Computed values

compound  case  method  remark  result
gaseous V(SMe)4  name: tetrakis(methanethiolato)vanadium  PBE0-D3(BJ)//ωB97X-D3(BJ)  not checked against measurements; the double hybrid and the other functionals disagree  VIE 7.81 eV; adiabatic ionization potential 7.40 eV
gaseous Fe(NO)2  name: dinitrosyliron  CCSD(T)//ωB97X-D3(BJ)  not checked against measurements  VIE 8.14 eV